{"formula": "K2CdGeO4", "sg": "I-4", "case": "Pb substituting for Ge, 1 in 4", "xc": "r2SCAN", "lattice parameter a [Å]": 5.975, "length of lattice vector c [Å]": 7.678, "mean dopant-site bond length (CN = 4) [Å]": 2.062, "relative change in mean atomic volume [%]": 3.399}
{"formula": "La₆Hf₂Sc", "sg": "No. 71", "xc": "MS0", "formation enthalpy [eV atom⁻¹]": 0.15}
{"formula": "Cd4OF6", "sg": "P42/nmc", "case": "neutral F vacancy (site 1 of 2), 44-atom cell, from the pure elements", "xc": "HSE06", "remark": "doubtful: it includes the strain energy of another functional's geometry", "E_form [eV]": 4.62}
{"formula": "Sr₂RuGa", "sg": "No. 160", "case": "neutral Ga-on-Ru antisite defect (Ga_Ru), 28-atom cell, from the pure elements", "xc": "OFR2", "remark": "doubtful: it includes the strain energy of another functional's geometry", "E_form [eV]": -0.86}